Calculated properties

CCSD(T)//PBE0-D3(BJ) gives the gas-phase reaction WCp(CO)2(NO) → WCp(CO)2 + NO (remark: not checked against measurements; a ground state's spin is unsure) a bond dissociation enthalpy, ΔH_298 of 406.4 kJ mol⁻¹.
HISS predicts that lithium substituting for zinc (Li_Zn) in InGaZnO₄ in P2/m (ordered cation arrangement, net magnetization 2 μB (q = +1), 1 μB (q = 0)) has a ΔQ in the one-dimensional configuration coordinate diagram (+1/0) of 3.00 amu^½ Å and a max. atomic displacement, +1/0 of 0.17 angstrom.
DD-r2SCAN predicts that interstitial Fe in 4H-SiC in P63mc (net spin 3 μB at charge +1 and 2 μB at charge 0, in a metastable form at charge +1) (remark: such barriers missed their lab check, and real ones can be far lower) has a Marcus-theory energy barrier to electron capture, initial charge +1 of 1.18 eV and a Marcus barrier for valence-band hole capture by the 0 charge state of 1.25 eV.
r2SCAN meta-GGA predicts that the 1/2⟨110⟩{001} edge dislocation in GaP in F-43m (Burgers vector 1/2⟨110⟩, line along ⟨110⟩, glide plane (001), core structure: 5/7 ring, dipole array with cores 19 Å apart) (remark: not checked against measurements; the crystal between the cell's cores is strongly sheared) has an average dislocation energy per unit length for the gallium and phosphorus cores, core and elastic terms included of 1.192 eV/Å, a Kb²/4π of 0.595 eV/Å and a dislocation excess volume per unit length (average of Ga and P cores) of 2.8 Å³/Å.
r2SCAN+rVV10 predicts that the etch step (*O)Si(OH)3 + H2O(g) → *OH + Si(OH)4(g) (H2O breaking the last Si-O back bond; once the site has reacted with 1 H2O) on α-quartz SiO₂(0001) with a silanol number of 9.7 OH/nm² (all geminal) (1.44 nm² surface cell) has a zero-point vibrational energy (ZPVE) correction to the barrier height from the adsorbed state of -0.04 eV, a zero-point energy difference, transition state minus isolated reactants of 0.07 eV, a ΔZPE for reactant adsorption of 0.11 eV and a zero-point vibrational energy (ZPVE) correction to the reaction energy, with reactants and products at infinite separation of 0.01 eV.
rev-vdW-DF2 predicts that the band of the skeletal bend at Mo bonded to Cl and four O (mixed with the Zn-O stretch of OH bonded to Mo and Zn; the lower in wavenumber of 2 such; one mode per cell) at the reacting site after the step O-H* + MoO2Cl2 → O-MoO2Cl* + HCl on hydroxylated wurtzite ZnO(0001), with 5.6 bridging OH per nm² (1.1 nm² cell) (remark: such values missed their lab check in r2SCAN+rVV10; the slab has an unscreened polarization field; the product may have lower forms) has a vibrational frequency in the harmonic approximation of 336 cm⁻¹.
r2SCAN+rVV10//rev-vdW-DF2 predicts that the surface reaction SiHF₃* → SiHF₂* + F* on the Ni-terminated δ-Ni₂Si(100) surface (axes b < a < c) (remark: the same calculation in rev-vdW-DF2 missed its lab check; it probably has a faster way to split) has a barrier height from the adsorbed reactant to the transition state of 0.91 eV and a transition-state energy referenced to the vapor-phase reactant of -0.45 eV.
r2SCAN-D4//ωB97X-D3(BJ) gives the AlCl₃⁺ + AsH₃ + 2e⁻ channel in electron ionization of gas-phase AlCl₃(AsH₃) (remark: not checked against measurements) a thermochemical onset at 0 K of 11.76 eV.
LAK on r2SCAN geometries gives As-doped Si (Fd-3m, 3.9×10²⁰ cm⁻³, 0.781 at.% substitutional As) (non-SOC calculation, ordered array of neutral impurities, host at its undoped r2SCAN lattice constants) (remark: not checked against measurements) an EF − E_CBM of 0.151 eV.
RPBE//rev-vdW-DF2 gives CH3C(O)2CHC(CH2)O adsorbed on Mo(110) (remark: the same calculation in rev-vdW-DF2 missed its lab check) an E_f [CH₄(g)/H₂O(g)/H₂(g) reference] of 4.98 eV.
HSE06 + Boltzmann transport with a constant mean free path predicts that LaPtAl in Pnma (r2SCAN cell and atomic positions, with c > a > b) (remark: the same calculation in r2SCAN missed its lab check; the mean Hall coefficient's sign depends on the scattering that is assumed) has an ordinary low-field Hall coefficient RH for B ∥ a at 295 K (negative for electrons) of 0.470 ×10⁻¹⁰ m³/C, an ordinary RH at 295 K (H ∥ b, low-field limit, negative if electron-like) of -13.8 ×10⁻¹⁰ m³/C, a low-field ordinary Hall coefficient RH at 295 K for B ∥ c of 2.50 ×10⁻¹⁰ m³/C and a 295 K ordinary Hall coeff. (low field, avg. over directions, − for electrons, + for holes) of -3.61 ×10⁻¹⁰ m³/C.
ωB97M-V/SMD//B3LYP-D4 predicts that the second transition state in the aqueous cleavage of the Si-O bond of Si(CH3)2(OH)-OSi(OH)3 (a cluster model of a low-k organosilicate) by water (3 further explicit waters, in pure water, associative path; at this point: H transfer) has a Wiberg bond index of the Si–O bond to the leaving group of 0.48, an IAO partial charge of the central Si of 1.69 e and an IAO charge q(O) of the leaving atom of -1.04 e.
r2SCAN+rVV10 gives the reaction Si-Si + H2O → Si-OH + H-Si of one molecule with one Si-Si bond in amorphous SiC:H with a hydrogen content of 42 at.% (simulation cell Si₄₀C₄₄H₆₀) (lowest among the bonds of this kind examined) (remark: barely checked against measurements; the glass is a bond-switching model; probably about 0.2 eV too low, to judge by coupled cluster on molecules) a transition state energy ETS (referenced to the free gas and pristine glass) of 1.27 eV.
r2SCAN meta-GGA predicts that O_i defect in amorphous In-Ga-Zn oxide, cation ratio In:Ga:Zn = 10:1:1 (where, in charge state 0, a peroxide bond joins an O with 2.13 and 2.20 Å bonds to In and an O with 2.14, 2.29 and 2.47 Å bonds to In) (remark: a learned potential made the glass; not checked against measurements, and a related check on crystals missed; one site in one model) has a (0/2-) level relative to the valence band maximum of 0.42 eV.
r2SCAN with spin–orbit coupling predicts that SrPd2Bi2 in P4/nmm (r2SCAN structure) (remark: without dispersion, so weakly bound layers or chains may lie too far apart) has a ρ₀λ product along a (constant mean free path approximation) of 17.4 ×10⁻¹⁶ Ω m², a (ρ₀λ)_c, constant mean free path of 48.7 ×10⁻¹⁶ Ω m² and a resistivity × mean free path (constant MFP, based on direction-averaged conductivity) of 22.2 ×10⁻¹⁶ Ω m².
B2GP-PLYP-D3(BJ)//ωB97X-D3(BJ) predicts that the gas-phase dissociative ionization e⁻ + InMe(OMe) → In(OMe) + CH3⁺ + 2 e⁻ (remark: not checked against measurements) has a thermochemical onset at 0 K of 10.32 eV.
r2SCAN-D4//ωB97X-D3(BJ) predicts that the gas-phase dissociation TaCl4(dmp) → TaCl3(dmp) + Cl (dmp: 3-dimethylaminopropyl) (remark: not checked against measurements) has a bond dissociation energy D_0 of 3.97 eV.
PBEsol + Boltzmann transport with a constant mean free path predicts that tetragonal Mo2B in I4/mcm (r2SCAN structure) (remark: the same calculation in r2SCAN missed its lab check; the lattice has imaginary phonons at 295 K in one or more functionals) has an apparent carrier density 1/(e·abs(⟨RH⟩)) at 295 K of 6.94 ×10²² cm⁻³ and a μH(295 K) per nm of mean free path of 1.22 cm2/V·s.
transition-state theory on ωB97M-V//r2SCAN+rVV10 predicts that the etch step *OH + *OH → *O + H2O(g) (H2O forming from OH and a neighbouring OH; once the site has reacted with 2 HF) on clean anatase TiO₂(101) (1.16 nm² surface cell) (remark: not checked against measurements; the initial surface may have a lower form; the products lie above the transition state) has a log10(k/s⁻¹) for barrier crossing at 25 °C of -0.4, a log10(k/s⁻¹) for barrier crossing at 250 °C of 4.9 and a log10(k/s⁻¹) for barrier crossing at 600 °C of 7.7.
HSE06 hybrid DFT predicts that technetium substituting for magnesium (Tc_Mg) in MgO in Fm-3m (lowest-energy structure taken separately for each charge) (remark: the supercell may bias an open shell's anisotropy; not checked against measurements) has an ε(+2/+1) − E_VBM at ΔV/V = -1.5% (hydrostatic) of 2.899 eV, an ε(+2/+1) − E_VBM at ΔV/V = +1.5% (hydrostatic) of 2.970 eV, a charge transition level ε(+2/+1) relative to the VBM at -2% biaxial strain in the (001) plane, most favorable defect orientation of 2.816 eV, a charge transition level ε(+2/+1) relative to the VBM at +2% biaxial strain in the (001) plane, most favorable defect orientation of 2.953 eV, a thermodynamic transition level (+2/+1) relative to the valence band maximum, uniaxial stress along [110] giving -1% strain, energetically preferred orientation of 2.883 eV and a thermodynamic transition level (+2/+1) relative to the valence band maximum, uniaxial stress along [110] giving +1% strain, energetically preferred orientation of 2.896 eV.
rev-vdW-DF2 gives Zn(C2H5)2F adsorbed on Ru(0001) (remark: some starts fell apart, so it may be short-lived) a nearest surface Ru distance from adsorbate Zn of 2.50 angstrom, a nearest surface Ru distance from adsorbate C of 2.35 angstrom, a nearest surface Ru distance from adsorbate F of 2.22 angstrom, a largest Zn-C bond length inside the adsorbate of 2.18 angstrom, an internal C-C bond length of the adsorbate of 1.52 angstrom and a d(Zn–F) in the adsorbate of 1.94 angstrom.
r2SCAN meta-GGA predicts that interstitial O in non-crystalline In₂O₃ (where at net charge 0 the defect is a peroxide dumbbell, its two O ends bound to In at 2.22/2.28/2.34 Å and 2.15/2.51 Å respectively) (remark: a learned potential made the glass; not checked against measurements, and a related check on crystals missed; a single hole may be bound too weakly; one site in one model) has an effective U of the defect of -0.34 eV.
PBEsol at r2SCAN's lattice gives P on Ge's site next to interstitial H in zinc-blende SiGe in F-43m (an ordered alloy, charge 0, C3v symmetry, local vibrational mode: the 2nd highest of 4, a bend or wag of H across its bond to Si, 2-fold degenerate) a harmonic vibrational frequency (64-site supercell, single k-point) of 723 cm⁻¹.
PBE0-D3(BJ) predicts that the gas-phase reaction BCpCl2 → BCl2 + Cp (remark: not checked against measurements) has a bond dissociation enthalpy, ΔH_298 of 346.9 kJ mol⁻¹ and a ΔrS(298 K, 1 bar) of 184 J/(mol K).
HSE06 hybrid DFT predicts that an As atom (bonded to 4 Ga at 2.45 to 2.46 Å; 2.1 Å into the GaAs from the interface) in a stack of In₀.₅Ga₀.₅P coherently grown on (001)-oriented GaAs (remark: one small model of the interface; the alloy is an ordered stand-in) has an IAO-derived net atomic charge q(As) in the ground state of -0.08 e.
r2SCAN+rVV10 predicts that a C atom (bonded to 3 H and C) of intact adsorbed BuNH2 on Si(100)-(2×1), with one Cl on each dimer atom (coverage 0.85 per nm²) has a d(C–H) of 1.09 angstrom, a r(C-C) of 1.52 angstrom and a height above the topmost non-hydrogen atom of the adsorbate-free surface of 3.2 angstrom.
transition-state theory on r2SCAN+rVV10 gives MoO2Cl2 adsorbed on a full inhibitor layer of aniline (bound by aniline + OH* → C6H6N* + H2O; 4.5 per nm²), less one molecule per cell, on non-crystalline Al₂O₃ with 7.2 surface OH groups per square nanometer (1.11 nm² surface unit cell, gas-phase pressure of 10 Pa) (remark: not checked against measurements; one patch of a glass that a learned potential made; the slab has a lower form; with estimated vibrations) a log10(θ) at adsorption-desorption equilibrium for the intact molecule, 400 °C, reactions ignored of -9.5.
r2SCAN meta-GGA gives Gd-substituted polar orthorhombic Hf₀.₅Zr₀.₅O₂ with Gd on 6.25% of cation sites and 1.56% of the O sites vacant to compensate it ((111) film with εxx = εyy = +3% in the film plane, one quasirandom Hf₁₅Zr₁₅Gd₂O₆₃ supercell, monodomain, index 1 for the long axis, index 3 for the polarization direction relative to fluorite) (remark: not checked against measurements; the polar phase is strongly distorted) an effective piezoelectric coefficient d33,f of a clamped film along the film normal of 2.29 pm/V.
r2SCAN meta-GGA predicts that B2 YTl (geometry optimized at the r²SCAN level) has a ballistic conductance per unit area across the (001) plane of 0.378 ×10¹⁵ S/m², a ballistic conductance per unit area across the (110) plane of 0.400 ×10¹⁵ S/m² and a ballistic conductance per unit area across the (111) plane of 0.396 ×10¹⁵ S/m².
PBEsol + Boltzmann transport with a constant mean free path gives HfAuGa in P-6m2 (geometry optimized at the r²SCAN level) (remark: not checked against measurements) a transverse orbital magnetoresistance Δρ/ρ at Bλ = 100 T nm (averaged over three axes) of 0.62 %, a transverse orbital magnetoresistance Δρ/ρ at Bλ = 1000 T nm (averaged over three axes) of 36 %, a longitudinal orbital magnetoresistance Δρ/ρ at Bℓ = 100 T nm, averaged over three axes of 0.26 % and a longitudinal orbital magnetoresistance Δρ/ρ at Bℓ = 1000 T nm, averaged over three axes of 11 %.
LAK on r2SCAN geometries predicts that an In atom (neighbours O at 2.06, 2.07, 2.09, 2.15 and 2.19 Å; nearest metal In at 3.08 Å; 4.14 Å from the defect) at an O vacancy holding one H (charge 0; as H on metal; the missing O was bonded to 1 In, 1 Ga and 1 Zn; nearest metals Zn at 2.0 Å, Ga at 2.2 Å, In at 2.2 Å, Ga at 3.0 Å and Zn at 3.5 Å) in non-crystalline In–Ga–Zn oxide with [In]:[Ga]:[Zn] = 2:1:1 (remark: a learned potential made the glass; the structure isn't a minimum in HSE06; it may ionize in a larger cell; this form is never the stable one in HSE06) has a s-projected atomic spin population (PAW sphere) of 0.003 electrons, an α minus β p-electron population in the atom's PAW sphere of 0.002 electrons and a l = 2 spin population in the atom's PAW augmentation sphere of 0.001 electrons.
B3LYP-D4/C-PCM predicts that the first intermediate species in the splitting of the Si–O linkage of Si(OSiH₃)F₂–OSiH₃ (a molecular cluster model of SiO₂) by HF attack in water (2 further explicit waters, etchant at 1 mol/L, associative path; at this point: adduct) has a silicon–oxygen separation along the bond to the leaving group of 1.669 angstrom.